Formula & Symmetry & Case & Functional & Remark & Highest phonon wavenumber at q = 0 (without LO–TO splitting) [cm^-1] \\
\hline
rhombohedral InGa₃N₄ (indium gallium nitride) & R3m & +0.75% shear strain between [1-100] and [11-20] & r²SCAN & without LO-TO splitting & 729 \\